DFT results

Task: estimate the PBEsol result for a neutral C interstitial defect (Cᵢ) in Nb₂VSi₂ [P4/mbm] (30-site supercell, all Δμ = 0 relative to the elemental phases).
Answer: formation energy E_f -0.12 eV

Q: What does HSE06 give for Pt substituting for Au in Cs5AuO2Se [P4/mmm] (1 in 4)?
A: The calculated occupied-unoccupied gap is 1.573 eV, the net spin magnetic moment per cell is 1 Bohr magnetons and the largest on-site spin moment is 0.554 Bohr magnetons.

Q: What does r2SCAN give for MnCoPtAl [F-43m]?
A: The calculated bandgap energy is 0.00 eV.

Task: estimate the rev-vdW-DF2 result for Nb₃MoAl₂C₂ [P3m1].
Answer: electronic density of states near the Fermi level (within about 0.4 eV) 0.400 states/eV per atom

Q: What does HSE06 give for Zn substituting for Al in ZrRuAl [P31m] (1 in 9)?
A: The electronic density of states near the Fermi level (within about 0.4 eV) is 0.566 states/eV per atom.

Q: What does r2SCAN give for a (100)-oriented surface of CrB-type LaGa (film 8.9 angstroms in thickness)?
A: The specific surface energy is 1.07 J/m^2.

Task: estimate the LDA result for a neutral H interstitial in Ga2Si2O7 [C2/m] (33-atom cell, from the pure elements) (remark: doubtful: it includes the strain energy of another functional's geometry).
Answer: formation energy E_f 1.12 eV

Q: What does LDA give for a neutral Y vacancy in YPdAs [P31m] (27-atom cell, from the pure elements) (remark: doubtful: it includes the strain energy of another functional's geometry)?
A: The formation energy E_f is 4.26 eV.

Task: estimate the PBEsol result for a (101) film of Hf3Zn2In (about 12 Å thick ({301} on the underlying tetragonal axes), with Cu for the outermost Zn).
Answer: calculated bandgap energy 0.00 eV

Task: estimate the mBEEF result for In substituting for Si in Fe3Si [Fm-3m] (25% In) (remark: doubtful: the cells may be in different spin or electronic states, so their differences needn't come from the stated change).
Answer: net spin magnetic moment per cell 26.12 Bohr magnetons and largest on-site spin moment 2.577 Bohr magnetons

Q: What does HSEsol give for an isolated sheet of Mo₂SSe₂Te [C2/m] (2L)?
A: The VBM depth below vacuum is 6.09 eV.

Task: estimate the r2SCAN result for LiNi₂Si [Fm-3m].
Answer: lattice parameter a 5.485 Å